{"formula": "wurtzite zinc(II) selenide", "xc": "HSE", "calculated largest energy gap near the Fermi level [eV]": 2.574, "calculated E_gap (HOMO-LUMO) [eV]": 2.574, "measured": "band gap 2.83 eV (wurtzite, 300 K)"}